DFT results

Compound & Space group & System & Functional & Density of states within about 0.4 eV of the Fermi level [states/eV per atom] \\
\hline
MgLa2Zn4In3 & C222, No. 21 & Hg at the In position (Hg_In) (4-fold site), 1 out of 9 & DFT (LDA) & 0.417 \\
Ca5Y3S8 & R-3m, No. 166 & - & DFT-PBEsol & 0.260 \\